DFT results

Formula, System, Method, Remark, "EB(Zn 2p) − ⟨EB(Zn 2p, defect-free film)⟩ [eV]"
amorphous Ga-Zn oxide (Ga:Zn = 1:2), "Zn atom (with a share of the trapped electrons; neighbours O at 1.91, 2.05 and 2.31 Å; nearest metal Zn at 2.34 Å; 4.9 Å from the defect) at interstitial H (charge -1; as a hydroxyl; nearest metals Zn at 2.4 Å, Zn at 2.4 Å, Zn at 2.4 Å, Zn at 2.7 Å and Ga at 2.9 Å)", HSE06 ΔSCF on r2SCAN geometries, "not checked against measurements; a learned potential made the glass; it may ionize in a larger cell; metals trap two of the electrons, and in HSE06 such forms are almost never as stable as charge +1; includes a lasting rearrangement of the glass; without the cell's charged background, about 0.2 eV higher per unit of positive charge", -0.55